First-principles data

Formula & Space group & Case & Method & Computed band gap [eV] \\
\hline
TaAu & Pmmn & - & HSE06 & 0.00 \\
BaPb3S4 & Cmmm & +0.8% uniaxial strain along [010] & HSE06 & 1.40 \\
V-Ir-Mg compound V$_{2}$Ir$_{3}$Mg & P4/mmm, no. 123 & in the V$_{2}$Ir$_{3}$Al lattice & PBEsol & 0.00 \\
half-Heusler ZrRhSb & - & - & TPSSh & 1.56 \\